{"formula": "cubic Cs3Sb", "sg": "Fm-3m", "case": "(100) surface", "xc": "r2SCAN+rVV10", "surface energy [J/m²]": 0.34}
{"formula": "WOI2", "sg": "C2/m", "xc": "r2SCAN+rVV10", "density [g/cm³]": 7.51, "energy above competing phases [meV/atom]": 126, "cohesive energy [eV/atom]": 4.34, "states at Fermi level [per eV per atom]": 0.44}
{"formula": "CrTc2O2F7 (100) surface", "sg": "C2/c, no. 15", "xc": "r2SCAN+U", "surface energy [J/m²]": 1.10}
{"formula": "Sr2Ge3", "sg": "P-1, no. 2", "xc": "r2SCAN", "calculated band gap [eV]": 0.00}